## monoclinic hafnium oxide, substitutional Fe impurity at the Hf site (Fe_{Hf}), charge +1, spin 5/2, about C1 symmetry, nucleus: O with 1 Fe at 1.98 Å and 3 Hf at 2.18 to 2.46 Å, 1.98 Å from the atom with the most spin
HSE06 results
¹⁷O A_iso: -4.08 MHz
uniaxial hyperfine constant b of the oxygen-17 nucleus (A∥ = a + 2b): 1.59 MHz
quadrupolar coupling constant χ of oxygen-17: -4.29 MHz
electric field gradient asymmetry parameter: 0.14
Voronoi atomic spin population ρ: 0.018 electrons
integrated s spin density inside the atomic PAW sphere: 0.002 electrons

## alpha-quartz silica (#154), substitutional Zr impurity at the Si site complexed with an O interstitial (Zr_{Si}–O_{i}), charge +2, spin 1, about C1 symmetry, nucleus: O with 1 O at 1.22 Å, part of the defect and with the most spin
PBEsol on HSE06 geometries results
¹⁷O A_iso: -13.2 MHz
uniaxial hyperfine constant b of the oxygen-17 nucleus (A∥ = a + 2b): 49.6 MHz
quadrupolar coupling constant χ of oxygen-17: -9.02 MHz
Voronoi atomic spin population ρ: 1.081 electrons

## IGZO (#10), substitutional Fe impurity at the Ga site (Fe_{Ga}), Ga and Zn ordered in rows, charge +1, spin 2, about Cs symmetry, nucleus: O with 1 Fe at 1.89 Å, 1 Ga at 1.92 Å and 1 Zn at 2.02 Å, 1.89 Å from the atom with the most spin, mean of 2 alike
PBEsol on HSE06 geometries results
¹⁷O A_iso: -11.6 MHz
uniaxial hyperfine constant b of the oxygen-17 nucleus (A∥ = a + 2b): -1.54 MHz
quadrupolar coupling constant χ of oxygen-17: 4.47 MHz
Voronoi atomic spin population ρ: 0.178 electrons

## zincite (zinc oxide), substitutional Se impurity at the O site (Se_{O}), charge +1, spin 1/2, about C1 symmetry, nucleus: O with 4 Zn at 1.95 to 1.99 Å, 3.29 Å from the atom with the most spin
PBEsol on HSE06 geometries results
¹⁷O A_iso: -4.00 MHz
uniaxial hyperfine constant b of the oxygen-17 nucleus (A∥ = a + 2b): -4.96 MHz
quadrupolar coupling constant χ of oxygen-17: -0.92 MHz
Voronoi atomic spin population ρ: 0.032 electrons

## α-alumina, substitutional Sn impurity at the Al site (Sn_{Al}), charge 0, spin 1/2, about C3 symmetry, nucleus: O with 4 Al at 1.86 to 2.01 Å, 3.2 Å from the atom with the most spin, mean of 3 alike
DD-PBE0 on HSE06 geometries results
remark: this charge is never the stable one
¹⁷O A_iso: -7.37 MHz
uniaxial hyperfine constant b of the oxygen-17 nucleus (A∥ = a + 2b): -1.05 MHz
quadrupolar coupling constant χ of oxygen-17: 2.19 MHz
Voronoi atomic spin population ρ: 0.013 electrons

## m-zirconia, substitutional N impurity at the O site complexed with an interstitial H atom (N_{O}–H_{i}), charge -1, spin 1/2, on the O site with 3 Zr at a mean 2.09 Å, about C1 symmetry, nucleus: O with 4 Zr at 2.14 to 2.28 Å, 2.21 Å from the atom with the most spin
DD-PBE0 on HSE06 geometries results
remark: this charge is never the stable one
¹⁷O A_iso: 1.54 MHz
uniaxial hyperfine constant b of the oxygen-17 nucleus (A∥ = a + 2b): -5.36 MHz
quadrupolar coupling constant χ of oxygen-17: -0.34 MHz
Voronoi atomic spin population ρ: 0.067 electrons

## periclase (magnesium oxide), vacancy on the Mg sublattice (V_{Mg}), charge +2, spin 2, about D4h symmetry, nucleus: O with 6 Mg at 2.06 to 2.14 Å, 2.95 Å from the atom with the most spin, mean of 8 alike
PBEsol on HSE06 geometries results
remark: HSE06, which gave the structure, may spread the hole too far; not a gapped ground state in this method
¹⁷O A_iso: -0.21 MHz
uniaxial hyperfine constant b of the oxygen-17 nucleus (A∥ = a + 2b): -1.48 MHz
quadrupolar coupling constant χ of oxygen-17: -0.58 MHz
Voronoi atomic spin population ρ: 0.041 electrons

## ordered Hf0.5Zr0.5O2 (#7), substitutional C impurity at the O site (C_{O}), polar orthorhombic phase, Hf and Zr in alternate (001) planes, charge -1, spin 1/2, on the O site with 2 Hf and 2 Zr at a mean 2.19 Å, about C1 symmetry, nucleus: O with 2 Hf at 2.08 to 2.11 Å and 1 Zr at 2.14 Å, 4.27 Å from the atom with the most spin
r2SCAN on HSE06 geometries results
remark: this charge is never the stable one; in a test radical the isotropic part was over 25% off the all-electron value
¹⁷O A_iso: -10.5 MHz
uniaxial hyperfine constant b of the oxygen-17 nucleus (A∥ = a + 2b): -3.06 MHz

## bixbyite indium oxide, interstitial H atom complexed with an O interstitial (H_{i}–O_{i}), charge 0, spin 1/2, about C1 symmetry, nucleus: O with 4 In at 2.12 to 2.26 Å and 1 O at 2.42 Å, 2.42 Å from the atom with the most spin
r2SCAN on HSE06 geometries results
remark: this charge is never the stable one; in a test radical the isotropic part was over 25% off the all-electron value
¹⁷O A_iso: -34.5 MHz
uniaxial hyperfine constant b of the oxygen-17 nucleus (A∥ = a + 2b): -22.2 MHz